Calculated properties

the reaction Rh(PF3)* → Rh* + PF3* on Rh(100) was studied in rev-vdW-DF2 (remark: the saddle is mainly another motion than the bond's breaking), where its Rh-F distance in the transition state (breaking bond) equals 2.35 Å, its magnitude of the transition state's imaginary frequency (rigid slab) equals 22 cm-1, its net Bader charge on the adsorbate in the transition state equals -0.03 e and its zero-point correction to the forward barrier equals 0.00 eV.